{"formula": "sulvanite-type Cu3TaS4", "sg": "P-43m", "xc": "r2SCAN meta-GGA", "calculated density [g/cc]": 5.01, "cohesive energy per atom [eV per atom]": 4.65}
{"formula": "Lu2HgO2Br4", "sg": "C2/m, monoclinic", "xc": "r2SCAN meta-GGA", "calculated density [g/cc]": 6.89, "energy relative to competing phases [meV atom⁻¹]": 32, "cohesive energy per atom [eV per atom]": 4.50}
{"formula": "Zr2CN", "sg": "R-3m, rhombohedral", "xc": "GGA-PBEsol", "maximum-to-minimum directional resistivity ratio": 1.01, "ρ_el-ph (T = 300 K, lowest-resistivity direction) [μΩ cm]": 11.59, "square-wire resistivity ρ (w = 8 nm, T = 300 K) [μΩ cm]": 26.1, "Drude transport lifetime τ_tr at T = 300 K [fs]": 10.0, "Drude plasma frequency ω_p from PBEsol [eV]": 6.49, "phonon contribution to the electrical resistivity at 77 K (Ziman formula) [μΩ cm]": 0.69}
{"formula": "Ba2CdAs2", "sg": "Cmc21", "xc": "the Wannier-Mott model (on r²SCAN's masses and permittivity)", "Wannier exciton Bohr radius a_X [angstrom]": 45.1, "Wannier–Mott exciton Rydberg energy Ry* [eV]": 0.017}
{"formula": "Hg3Ta2O2F8", "sg": "P-1, triclinic", "xc": "r²SCAN+rVV10", "V/N [A^3/atom]": 16}
{"formula": "Sr3Au2Te2", "sg": "R-3m, rhombohedral", "xc": "r2SCAN meta-GGA", "E_form [eV per atom]": -1.5}
{"formula": "double perovskite Cs2AgAuCl6", "sg": "I4/mmm, tetragonal", "xc": "r²SCAN+rVV10", "E_form [eV per atom]": -1.4}
{"formula": "NbRu2Be", "sg": "Fm-3m", "xc": "GGA-PBE", "net spin moment [Bohr magnetons per atom]": 0.0}
{"formula": "RbTlBi2S4", "sg": "P2/m, monoclinic", "xc": "r2SCAN meta-GGA", "V/N [A^3/atom]": 28}
{"formula": "NaSrAg2P2", "sg": "P-3m1, trigonal", "xc": "phonons alone in PBEsol, at 300 K", "electron mean free path at 300 K [nm]": 15.1}
{"formula": "TlBi", "sg": "Pmma", "xc": "r²SCAN+rVV10", "V/N [A^3/atom]": 32}
{"formula": "Cs2RbGaF6", "sg": "Fm-3m, cubic", "xc": "r²SCAN, of the electrons alone, at long wavelengths", "optical index n": 1.488, "birefringence": 0.000}